Calculated properties

transition-state theory on optB88-vdW//r2SCAN+rVV10 gives the reaction SiMe2Cl2 → SiMe2Cl* + Cl* (SiMe2Cl2 = dichlorodimethylsilane) on amorphous Al2O3 surface bearing 7.2 OH groups per nm² (supercell area 1.11 nm², p_gas = 10 Pa) (remark: r2SCAN+rVV10 missed its lab check on sticking probabilities; a lower path may exist; a product has no bond to the surface, and might desorb; one patch of a glass that a learned potential made; the product can fall back, so it assumes a further step that takes 1 s; the slab has a lower form; with estimated vibrations) a log10 of the net turnover frequency in s⁻¹ at 150 °C, neglecting competing reactions of -4.4, a log10 of the net turnover frequency in s⁻¹ at 250 °C, neglecting competing reactions of -3.7, a log10 of the net turnover frequency in s⁻¹ at 350 °C, neglecting competing reactions of -3.3 and a log10 of the net turnover frequency in s⁻¹ at 450 °C, neglecting competing reactions of -3.9.
transition-state theory on optB88-vdW//r2SCAN+rVV10 predicts that the reaction Hacac → C5H8O2* (in which the surface's Si-Si bond parts; Hacac = acetylacetone (enol)) on Si(100)-(2×1):H with one H per dimer atom (supercell area 1.18 nm², p_gas = 10 Pa) (remark: r2SCAN+rVV10 missed its lab check on sticking probabilities; the product can fall back, so it assumes a further step that takes 1 s; with estimated vibrations) has a log10 of the net turnover frequency in s⁻¹ at 150 °C, neglecting competing reactions of -12.8, a log10 of the net turnover frequency in s⁻¹ at 250 °C, neglecting competing reactions of -10.5, a log10 of the net turnover frequency in s⁻¹ at 350 °C, neglecting competing reactions of -9.0 and a log10 of the net turnover frequency in s⁻¹ at 450 °C, neglecting competing reactions of -8.8.
transition-state theory on rev-vdW-DF2//r2SCAN+rVV10 predicts that the reaction AlMe2(OiPr) → AlC4H10O* + CH3* (AlMe2(OiPr) = isopropoxodimethylaluminium) at a full inhibitor layer of bis(dimethylamino)dimethylsilane (bound by SiMe2(NMe2)2 → SiC4H12N* + C2H6N*; 1.3 per nm²) on bare (110) face of tungsten (supercell area 1.48 nm², p_gas = 10 Pa) (remark: not checked against measurements; from a constrained structure, not a true saddle; the product can fall back, so it assumes a further step that takes 1 s; the top may be a constrained point on the way into the layer; with estimated vibrations) has a log10 of the net turnover frequency in s⁻¹ at 150 °C, neglecting competing reactions of -6.6, a log10 of the net turnover frequency in s⁻¹ at 250 °C, neglecting competing reactions of -7.8 and a log10 of the net turnover frequency in s⁻¹ at 350 °C, neglecting competing reactions of -9.1.
transition-state theory on ωB97M-V//r2SCAN+rVV10 gives the reaction [C6H6N]* + HfI4 → I* + [C6H6N]HfI3 at a full inhibitor layer of aniline (bound by aniline + OH* → C6H6N* + H2O; 4.2 per nm²), less one molecule per cell, on amorphous HfO2 with 6.7 OH per nm² (1.19 nm² cell, gas at 10 Pa) (remark: not checked against measurements; from a constrained structure, not a true saddle; in the adsorbed product the ligand only bridges to the surface; one patch of a glass that a learned potential made; the constraint may raise the top; with estimated vibrations) a log10 of the net turnover frequency in s⁻¹ at 150 °C, neglecting competing reactions of 1.6, a log10 of the net turnover frequency in s⁻¹ at 250 °C, neglecting competing reactions of 0.9 and a log10 of the net turnover frequency in s⁻¹ at 350 °C, neglecting competing reactions of 0.5.
transition-state theory on rev-vdW-DF2//r2SCAN+rVV10 predicts that the reaction [C2H3O2]* + Hf(MeCp)2Me2 → Me* + [C2H3O2]Hf(MeCp)2Me (Hf(MeCp)2Me2 = dimethylbis(methylcyclopentadienyl)hafnium) at a full inhibitor layer of acetic acid (bound by AcOH + NH2* → C2H3O2* + NH3; 4.3 per nm²) on amorphous Si3N4, surface groups: 4.3 NH2/nm² + 4.3 NH/nm² (supercell area 1.16 nm², p_gas = 10 Pa) (remark: not checked against measurements; an unconfirmed saddle; its edge-sharing tetrahedra may be unusually reactive; one patch of a glass that a learned potential made; the slab has a lower form; with estimated vibrations) has a log10 of the net turnover frequency in s⁻¹ at 150 °C, neglecting competing reactions of -23.8, a log10 of the net turnover frequency in s⁻¹ at 250 °C, neglecting competing reactions of -19.9 and a log10 of the net turnover frequency in s⁻¹ at 350 °C, neglecting competing reactions of -17.2.
transition-state theory on ωB97M-V//r2SCAN+rVV10 predicts that the reaction O-[C4H12NSi]* + Ta(NMe2)5 → O-Ta(NMe2)4* + [C4H12NSi]NMe2 (Ta(NMe2)5 = pentakis(dimethylamido)tantalum) at a full inhibitor layer of bis(dimethylamino)dimethylsilane (bound by SiMe2(NMe2)2 + H* → SiC4H12N* + C2H7N; 2.1 per nm²), less one molecule per cell, on amorphous SiO2 surface bearing 4.1 OH groups per nm² (supercell area 1.45 nm², p_gas = 10 Pa) (remark: not checked against measurements; from a constrained structure, not a true saddle; one patch of a glass that a learned potential made; the reference layer relaxed to a lower form; the slab has a lower form; with estimated vibrations) has a log10 of the net turnover frequency in s⁻¹ at 150 °C, neglecting competing reactions of -10.2, a log10 of the net turnover frequency in s⁻¹ at 250 °C, neglecting competing reactions of -8.6 and a log10 of the net turnover frequency in s⁻¹ at 350 °C, neglecting competing reactions of -7.4.
transition-state theory on optB88-vdW//r2SCAN+rVV10 predicts that the reaction O-H* + MoCp2H2 → O-MoH(C5H5)2* + H2 (MoCp2H2 = bis(cyclopentadienyl)dihydridomolybdenum) on Cu2O(100) slab with 5.6 bridge-bonded OH per nm² (native Cu oxide model) (supercell area 1.43 nm², p_gas = 10 Pa) (remark: r2SCAN+rVV10 missed its lab check on sticking probabilities; a higher saddle may lie on the way; an unconfirmed saddle; with estimated vibrations) has a log10 of the net turnover frequency in s⁻¹ at 150 °C, neglecting competing reactions of -14.0, a log10 of the net turnover frequency in s⁻¹ at 250 °C, neglecting competing reactions of -11.5, a log10 of the net turnover frequency in s⁻¹ at 350 °C, neglecting competing reactions of -9.8 and a log10 of the net turnover frequency in s⁻¹ at 450 °C, neglecting competing reactions of -8.5.
transition-state theory on r2SCAN+rVV10 gives the reaction Ru(tmm)(CO)3 → Ru(tmm)(CO)2* + CO* (Ru(tmm)(CO)3 = tricarbonyl(trimethylenemethane)ruthenium) at a full inhibitor layer of benzenethiol (bound by PhSH → C6H5* + S* + ½ H2; 1.9 per nm²), less one molecule per cell, on bare Ru(0001) (1.57 nm² cell, gas at 10 Pa) (remark: not checked against measurements; from a constrained structure, not a true saddle; the product can fall back, so it assumes a further step that takes 1 s; with estimated vibrations) a log10 of the net turnover frequency in s⁻¹ at 150 °C, neglecting competing reactions of 0.6, a log10 of the net turnover frequency in s⁻¹ at 250 °C, neglecting competing reactions of 0.5 and a log10 of the net turnover frequency in s⁻¹ at 350 °C, neglecting competing reactions of 0.4.
transition-state theory on r2SCAN+rVV10 gives the reaction Zr(NMe2)4 → C8H23N4Zr* + H* (by C-H scission; Zr(NMe2)4 = tetrakis(dimethylamido)zirconium) at a full inhibitor layer of butanethiol (bound by BuSH → C4H9S* + ½ H2; 6.1 per nm²) on bare (111) face of copper (supercell area 1.48 nm², p_gas = 10 Pa) (remark: not checked against measurements; a surface atom is drawn up, over an unknown barrier; from a constrained structure, not a true saddle; the final products' energy is unknown; with estimated vibrations) a log10 of the net turnover frequency in s⁻¹ at 150 °C, neglecting competing reactions of -37.6, a log10 of the net turnover frequency in s⁻¹ at 250 °C, neglecting competing reactions of -31.3 and a log10 of the net turnover frequency in s⁻¹ at 350 °C, neglecting competing reactions of -26.9.
transition-state theory on rev-vdW-DF2//r2SCAN+rVV10 gives the reaction RuO4 → RuO3* + O* at a full inhibitor layer of HCOOH (bound by HCOOH → CHO2* + ½ H2; 5.6 per nm²) on bare (100) face of TiN (supercell area 1.78 nm², p_gas = 10 Pa) (remark: not checked against measurements; a product has no bond to the surface, and might desorb; its electronic state is in doubt; the adsorbed precursor is ionized, so this holds only at about one per cell; the product can fall back, so it assumes a further step that takes 1 s; with estimated vibrations) a log10 of the net turnover frequency in s⁻¹ at 150 °C, neglecting competing reactions of -16.0, a log10 of the net turnover frequency in s⁻¹ at 250 °C, neglecting competing reactions of -15.4 and a log10 of the net turnover frequency in s⁻¹ at 350 °C, neglecting competing reactions of -15.0.
transition-state theory on r2SCAN+rVV10 predicts that the reaction HfCp2Cl2 → C10H9Cl2Hf* + H* (by C-H scission; HfCp2Cl2 = dichlorobis(cyclopentadienyl)hafnium) on bare (110) face of molybdenum (supercell area 1.12 nm², p_gas = 10 Pa) (remark: this method missed its lab check on sticking probabilities; from a constrained structure, not a true saddle; with estimated vibrations) has a log10 of the net turnover frequency in s⁻¹ at 150 °C, neglecting competing reactions of 4.1, a log10 of the net turnover frequency in s⁻¹ at 250 °C, neglecting competing reactions of 4.1, a log10 of the net turnover frequency in s⁻¹ at 350 °C, neglecting competing reactions of 4.0 and a log10 of the net turnover frequency in s⁻¹ at 450 °C, neglecting competing reactions of 4.0.
transition-state theory on HSE06-D3(BJ)//r2SCAN+rVV10 predicts that the reaction HfCp2Me2 → Hf(C5H5)2Me* + Me* (HfCp2Me2 = bis(cyclopentadienyl)dimethylhafnium) on amorphous TiO2 surface bearing 4.1 OH groups per nm² (supercell area 1.46 nm², p_gas = 10 Pa) (remark: r2SCAN+rVV10 missed its lab check on sticking probabilities; a lower path may exist; one patch of a glass that a learned potential made; the product can fall back, so it assumes a further step that takes 1 s; with estimated vibrations) has a log10 of the net turnover frequency in s⁻¹ at 150 °C, neglecting competing reactions of 2.3, a log10 of the net turnover frequency in s⁻¹ at 250 °C, neglecting competing reactions of 0.0, a log10 of the net turnover frequency in s⁻¹ at 350 °C, neglecting competing reactions of -2.6 and a log10 of the net turnover frequency in s⁻¹ at 450 °C, neglecting competing reactions of -4.4.